otherwise hydrogen-covered silicon (110) surface, reaction SiH3Cl(g) → SiH2Cl* + H* (dissociative adsorption) at two top atoms that surface each other across a trough (bare Si and bare Si), A = 1.25 nm² per surface cell by rev-vdW-DF2//r2SCAN+rVV10 (remark: r2SCAN+rVV10 missed its lab check on barriers) => activation barrier relative to the adsorbed state 0.07 eV, transition-state energy relative to the separated reactants -0.18 eV, ΔE‡_rev 2.23 eV, effective energy barrier (largest climb from any state to any later state on the path) 0.07 eV
amorphous SiO₂ with a surface OH concentration of 4.1 per nm², reaction O-H* + O-SiCl3* → (O)2SiCl2* + HCl (later ligand exchange; following O-H* + SiCl4 → O-SiCl3* + HCl; the grafted Si is bonded to one O of the surface), A = 1.45 nm² per surface cell by RPBE//r2SCAN+rVV10 (remark: r2SCAN+rVV10 missed its lab check on barriers; one patch of a glass that a learned potential made) => activation energy 1.38 eV, backward barrier from the adsorbed products 1.26 eV